A surface N atom (bonded to H and Si, and to Hf of the adsorbate; accepting an H bond from N; 0.1 Å above the adsorbate-free surface's top heavy atom) beside the adsorbed product of the step N-H* + HfCp(NMe2)3 → N-Hf(NMe2)3* + CpH on Si₃N₄(0001) (β phase, NH₂: 6.0 nm⁻², NH: 6.0 nm⁻²) (coverage 0.67 per nm²) was studied in r2SCAN on r2SCAN+rVV10 geometries (remark: the product may have lower forms), where its N Bader charge (ground state) equals -1.80 e and its Bader charge of N with the core hole (hole charge included) equals -1.48 e.
Within r2SCAN on r2SCAN+rVV10 geometries, an N atom (bonded to 2 C) of gaseous N,N'-dimethylacetamidine (HMe-amd) (isolated molecule) is found to have a N Bader charge (ground state) of -1.28 e and a Bader charge of N with the core hole (hole charge included) of -1.17 e.
Within r²SCAN, a complex of a vacancy on the N sublattice and O on the N site (V_N–O_N) in wurtzite aluminum nitride (charge -2) is found to have an atoms-in-molecules (AIM) charge of one nitrogen atom 3.6 Å from the defect's center of -2.38 e, a ⟨q_Bader⟩ over 2 N atoms at 3.7 Å from the defect centre of -2.43 e, a ⟨q_Bader⟩ over 2 N atoms at 4.0 Å from the defect centre of -2.40 e, a ⟨q_Bader⟩ over 2 N atoms at 4.1 Å from the defect centre of -2.40 e, an atoms-in-molecules (AIM) charge of one aluminum atom 4.2 Å from the defect's center of 2.40 e and a ⟨q_Bader⟩ over 2 N atoms at 4.3 Å from the defect centre of -2.40 e.
An N atom (bonded to 3 Si of the surface) of reacted NF3 (split into N (on Si) and 3 × F (on Si)) on adsorbate-free Si(100) with buckled Si-Si dimers in a p(2×2) arrangement (coverage 0.85 per nm²) was studied in r2SCAN on r2SCAN+rVV10 geometries (remark: other products may be lower), where its N Bader charge (ground state) equals -2.25 e, its Bader charge of N with the core hole (hole charge included) equals -1.73 e and its Bader electron gain ΔN of the adsorbate in response to core ionization (overestimates the transferred charge) equals 0.41.
Within r2SCAN on r2SCAN+rVV10 geometries, an N atom (bonded to 2 H, and to Ti of the surface) of intact adsorbed NH2 on TiN(111), with a full layer of O in the places of the next N, and H on one O in three (coverage 1.08 per nm²) (remark: an idealized termination; at best metastable, as a reacted form is lower; a bond of the surface opens; the hole is probably overscreened in this small cell) is found to have a Bader charge of N with the core hole (hole charge included) of -1.27 e and a Bader electron gain ΔN of the adsorbate in response to core ionization (overestimates the transferred charge) of 0.58.
Within r2SCAN on r2SCAN+rVV10 geometries, an N atom (bonded to 2 C and Si, and to Zn of the surface) of intact adsorbed SiMe2(NMe2)2 on a-InGaZnO₄ (6.9 OH/nm²) (coverage 0.86 per nm²) (remark: one small patch, and a learned potential made the glass; the surface is metastable, as it has a lower form; a bond of the surface opens) is found to have a N Bader charge (ground state) of -1.45 e, a Bader charge of N with the core hole (hole charge included) of -1.29 e and a Bader electron gain ΔN of the adsorbate in response to core ionization (overestimates the transferred charge) of 0.17.
An N atom (in C9H24HfN3; bonded to 2 C and Hf; one of 3 alike) of the adsorbed product of the step O-H* + Hf(NEtMe)4 → O-Hf(NEtMe)3* + HNEtMe on (010)-oriented β-Ga₂O₃ with a hydroxylated surface (terminal OH: 5.8 × 10¹⁴ cm⁻², bridging OH: 5.8 × 10¹⁴ cm⁻²) (coverage 0.73 per nm²) was studied in r2SCAN on r2SCAN+rVV10 geometries (remark: the product may have lower forms), where its N Bader charge (ground state) equals -1.29 e, its Bader charge of N with the core hole (hole charge included) equals -1.19 e, its Bader electron gain ΔN of the adsorbate in response to core ionization (overestimates the transferred charge) equals 0.13 and its CLS_max − CLS_min for N 1s over like atoms (initial state) equals 0.14 eV.
Within r2SCAN on r2SCAN+rVV10 geometries, an N atom (in C4H13NSi2; bonded to H and 2 Si, and to Ir of the surface) of reacted SiMe3(NHSiMe3) (split into C4H13NSi2 (on Ir) and 2 × CH3 (on Ir)) on Ir(111) (clean surface) (coverage 0.98 per nm²) (remark: other products may be lower) is found to have a N Bader charge (ground state) of -1.79 e, a Bader charge of N with the core hole (hole charge included) of -1.57 e and a Bader electron gain ΔN of the adsorbate in response to core ionization (overestimates the transferred charge) of 0.82.
An N atom (in C6H18N3Si; bonded to 2 C and Si) of reacted SiH(NMe2)3 (split into C6H18N3Si (on Al and Ni) and H (on Ni)) on bare NiAl(110) (coverage 1.08 per nm²) was studied in r2SCAN on r2SCAN+rVV10 geometries (remark: other products may be lower), where its N Bader charge (ground state) equals -1.55 e.
A complex of a vacancy on the La sublattice and N on the O site (V_La–N_O) in hexagonal lanthana (space group P-3m1, No. 164) (charge +2, on the O site with 4 La at 2.37 to 2.45 Å, atom: N with 2 O at 1.26 to 1.28 Å and 1 La at 3.19 Å, part of the defect) was studied in r²SCAN, where its net Bader charge on N in the ground state equals 0.57 e.
An N atom (in C8H25HfN4; bonded to 2 C and Hf, and to Hf of the surface) of reacted Hf(NMe2)4 (turned into C8H25HfN4 (with H from the slab, on Hf and O)) on hydroxylated monoclinic HfO2(001), with 7.6 bridging OH per nm² (coverage 0.95 per nm²) was studied in r2SCAN on r2SCAN+rVV10 geometries (remark: other products may be lower), where its N Bader charge (ground state) equals -1.31 e, its Bader charge of N with the core hole (hole charge included) equals -1.21 e and its Bader electron gain ΔN of the adsorbate in response to core ionization (overestimates the transferred charge) equals 0.19.
An N atom (bonded to 2 H, and to Si and Co of the surface) of intact adsorbed NH2 on bare CoSi2(111), ending in a Si-Co-Si trilayer (coverage 0.91 per nm²) was studied in r2SCAN on r2SCAN+rVV10 geometries, where its N Bader charge (ground state) equals -1.54 e, its Bader charge of N with the core hole (hole charge included) equals -1.40 e and its Bader electron gain ΔN of the adsorbate in response to core ionization (overestimates the transferred charge) equals 0.44.
A complex of H in an interstitial position and a vacancy on the B sublattice (Hᵢ–V_B) in c-boron nitride (charge -2) was studied in r²SCAN, where its atoms-in-molecules (AIM) charge of one nitrogen atom 1.4 Å from the defect's center equals -2.05 e, its ⟨q_Bader⟩ over 3 N atoms at 1.8 Å from the defect centre equals -2.20 e, its ⟨q_Bader⟩ over 3 B atoms at 2.3 Å from the defect centre equals 2.20 e, its ⟨q_Bader⟩ over 5 B atoms at 2.5 Å from the defect centre equals 2.20 e and its ⟨q_Bader⟩ over 3 B atoms at 2.7 Å from the defect centre equals 2.20 e.
Within r2SCAN on r2SCAN+rVV10 geometries, an N atom (bonded to 2 H and C, and to W of the surface) of intact adsorbed aniline on W(110) (clean surface) (coverage 0.88 per nm²) is found to have a N Bader charge (ground state) of -1.28 e, a Bader charge of N with the core hole (hole charge included) of -1.30 e and a Bader electron gain ΔN of the adsorbate in response to core ionization (overestimates the transferred charge) of 0.65.
An N atom (bonded to 2 H and C, and to Ru of the surface) of intact adsorbed BuNH2 on H/Ru(0001) (1 ML, fcc hollow) (coverage 0.99 per nm²) was studied in r2SCAN on r2SCAN+rVV10 geometries, where its N Bader charge (ground state) equals -1.17 e, its Bader charge of N with the core hole (hole charge included) equals -1.24 e and its Bader electron gain ΔN of the adsorbate in response to core ionization (overestimates the transferred charge) equals 0.37.
An N atom (bonded to 5 Ti at 2.06 to 2.14 Å; in the electrode's outer plane) in a stack of amorphous ZrO2 between TiN(001) electrodes was studied in r²SCAN (remark: one small model of the interface; the stack has a lower, rebuilt form), where its N Bader charge (ground state) equals -1.70 e.
An N atom (in C4H12NOSi; bonded to 2 C and Si; accepting an H bond from O) of the adsorbed product of the step O-SiH2(NEt2)* + N2O → O-SiH(NEt2)(OH)* + N2 (earlier: SiH2(NEt2)2 binds at O-H and loses NEt2 as HNEt2) on α-cristobalite SiO2(101) with 4.9 single silanols per nm² (coverage 0.61 per nm²) was studied in r2SCAN on r2SCAN+rVV10 geometries (remark: the product may have lower forms), where its N Bader charge (ground state) equals -1.54 e, its Bader charge of N with the core hole (hole charge included) equals -1.32 e and its Bader electron gain ΔN of the adsorbate in response to core ionization (overestimates the transferred charge) equals 0.11.
Within r2SCAN on r2SCAN+rVV10 geometries, an N atom (bonded to 2 C and Si, and to Ru of the surface; one of 2 alike) of intact adsorbed SiH2(NMe2)2 on clean (110) surface of RuAl (coverage 1.00 per nm²) (remark: at best metastable, as a reacted form is lower) is found to have a N Bader charge (ground state) of -1.36 e, a Bader charge of N with the core hole (hole charge included) of -1.27 e and a Bader electron gain ΔN of the adsorbate in response to core ionization (overestimates the transferred charge) of 0.61.
An N atom (in C2H6N; bonded to 2 C, and to 2 Mo of the surface) of reacted Ta(NMe2)5 (split into C8H24N4Ta (on Mo and O) and C2H6N (on Mo)) on Mo(110) surface with a 1/2 ML (2×1) oxygen overlayer in threefold sites (coverage 0.89 per nm²) was studied in r2SCAN on r2SCAN+rVV10 geometries (remark: other products may be lower), where its N Bader charge (ground state) equals -1.18 e, its Bader charge of N with the core hole (hole charge included) equals -1.18 e and its Bader electron gain ΔN of the adsorbate in response to core ionization (overestimates the transferred charge) equals 0.62.
Within r²SCAN, N_Si at a single Shockley stacking fault (1SSF) of type (4,2) on (0001) in silicon carbide (space group P6₃mc, No. 186) (6H polytype, Zhdanov numbers counted towards the Si face, charge +1) is found to have a Bader charge on N at the site closest to the fault plane of -0.61 e, a d_min(N–X) at the site nearest the fault plane, X = any neighboring atom of 1.68 Å, a Bader charge on N in the bulk-like region far from the fault of -0.62 e and a dNN(N) far from the fault of 1.678 Å.
Within r²SCAN, an N atom (bonded to 6 Ti at 2.09 to 2.12 Å; 4.3 Å into the electrode from the electrode's outer plane) in a stack of TiN(001)/m-HfO₂(010)/TiN(001) (+3.7 O/nm²) (remark: one small model of the interface) is found to have a N Bader charge (ground state) of -1.85 e.
Within r2SCAN on r2SCAN+rVV10 geometries, an N atom (bonded to 2 C and Ta; one of 2 alike) of intact adsorbed Ta(NMe2)5 on Rh(111) (clean surface) (coverage 1.01 per nm²) (remark: at best metastable, as a reacted form is lower) is found to have a N Bader charge (ground state) of -1.23 e and a CLS_max − CLS_min for N 1s over like atoms (initial state) of 0.21 eV.
An N atom (bonded to O and F) of gaseous nitrosyl fluoride (FNO) (isolated molecule) was studied in r2SCAN on r2SCAN+rVV10 geometries, where its N Bader charge (ground state) equals 0.92 e and its Bader charge of N with the core hole (hole charge included) equals 0.46 e.
Within r2SCAN on r2SCAN+rVV10 geometries, an N atom (in C2H6N; bonded to 2 C, and to 2 Pd of the surface) of the adsorbed product of the step SiMe3(NMe2) → SiMe3* + NMe2* on bare Pd(111) (coverage 0.95 per nm²) (remark: the product may have lower forms) is found to have a N Bader charge (ground state) of -0.95 e, a Bader charge of N with the core hole (hole charge included) of -1.09 e and a Bader electron gain ΔN of the adsorbate in response to core ionization (overestimates the transferred charge) of 0.82.
An N atom (in NH2; bonded to 2 H, and to Si of the surface; donating an H bond to N; one of 2 alike) of reacted N2H4 (split into 2 × NH2 (on Si)) on bare NiSi(010), in the setting Pnma, whose b is the shortest axis (coverage 0.89 per nm²) was studied in r2SCAN on r2SCAN+rVV10 geometries (remark: the thin slab distorts; the surface is metastable, as it has a lower form; other products may be lower), where its N Bader charge (ground state) equals -1.63 e, its Bader charge of N with the core hole (hole charge included) equals -1.46 e, its Bader electron gain ΔN of the adsorbate in response to core ionization (overestimates the transferred charge) equals 0.37 and its CLS_max − CLS_min for N 1s over like atoms (initial state) equals 0.20 eV.
An N atom (in C2H6N; bonded to 2 C, and to In of the surface) of the adsorbed product of the step SiMe3(NMe2) → SiMe3* + NMe2* on clean (110) surface of InP (coverage 0.68 per nm²) was studied in r2SCAN on r2SCAN+rVV10 geometries (remark: the product may have lower forms), where its N Bader charge (ground state) equals -1.26 e, its Bader charge of N with the core hole (hole charge included) equals -1.19 e and its Bader electron gain ΔN of the adsorbate in response to core ionization (overestimates the transferred charge) equals 0.36.
Within r²SCAN, a complex of a N interstitial and H in an interstitial position (Nᵢ–Hᵢ) in alpha-gallium(III) nitride (charge 0) is found to have an atoms-in-molecules (AIM) charge of one nitrogen atom 0.5 Å from the defect's center of -1.01 e, an atoms-in-molecules (AIM) charge of one nitrogen atom 1.7 Å from the defect's center of -1.10 e, a ⟨q_Bader⟩ over 2 Ga atoms at 2.0 Å from the defect centre of 1.62 e, an atoms-in-molecules (AIM) charge of one gallium atom 2.4 Å from the defect's center of 1.61 e, an atoms-in-molecules (AIM) charge of one nitrogen atom 2.5 Å from the defect's center of -1.61 e and an atoms-in-molecules (AIM) charge of one nitrogen atom 2.6 Å from the defect's center of -1.61 e.
A complex of a vacancy on the O sublattice and N on the O site (V_O–N_O) in cubic yttria (space group Ia-3, No. 206) (charge -1, atom: N with 4 Y at 2.22 to 2.31 Å, part of the defect) was studied in r²SCAN (remark: leaves out electrons in basins with no nucleus), where its net Bader charge on N in the ground state equals -1.90 e.
Within r2SCAN on r2SCAN+rVV10 geometries, an N atom (bonded to H, C and Si, and to Al of the surface; one of 2 alike) of intact adsorbed SiH2(NHtBu)2 on clean α-Al₂O₃(0001) (coverage 0.73 per nm²) (remark: partly dissociated, with a bond stretched by over 18%; a bond of the surface opens) is found to have a N Bader charge (ground state) of -1.58 e, a Bader charge of N with the core hole (hole charge included) of -1.38 e, a Bader electron gain ΔN of the adsorbate in response to core ionization (overestimates the transferred charge) of 0.13 and a CLS_max − CLS_min for N 1s over like atoms (initial state) of 0.15 eV.
Within r2SCAN on r2SCAN+rVV10 geometries, a surface N atom (bonded to H and Ta; 1.7 Å above the adsorbate-free surface's top heavy atom) beside reacted H2O (split into OH (on Ta) and H (on N)) on uncovered, distorted (100) face of TaN in its cubic phase (coverage 0.65 per nm²) (remark: the thin slab distorts; the surface is metastable, as it has a lower form; other products may be lower) is found to have a N Bader charge (ground state) of -1.28 e and a Bader charge of N with the core hole (hole charge included) of -1.20 e.
Within r²SCAN, a complex of a vacancy on the O sublattice and F on the O site (V_O–F_O) in sinoite (disilicon dinitride oxide) (charge +1) is found to have a ⟨q_Bader⟩ over 2 N atoms at 2.5 Å from the defect centre of -2.29 e, a mean Bader charge on the 2 Si atoms in the lower-valued of 2 groups at 2.8 Å from the defect centre of 2.30 e, a mean Bader charge on the 2 Si atoms in the higher-valued of 2 groups at 2.8 Å from the defect centre of 3.10 e, a ⟨q_Bader⟩ over 2 N atoms at 2.9 Å from the defect centre of -2.30 e, a ⟨q_Bader⟩ over 2 N atoms at 3.1 Å from the defect centre of -2.30 e and a ⟨q_Bader⟩ over 2 N atoms at 4.0 Å from the defect centre of -2.29 e.
Within r²SCAN, an additional N atom in a-Ta₂N (in one cell, at the most stable site, with nearby atoms Ta 2.14, Ta 2.14, Ta 2.15, Ta 2.19, Ta 2.20, Ta 2.48 Å away) (remark: a learned potential made the glass) is found to have a Bader effective charge of N of -1.70 e, a partial atomic volume Ω_N (rough estimate) of 3.2 Å3 and a maximum host-atom displacement (N atom) of 0.22 Å.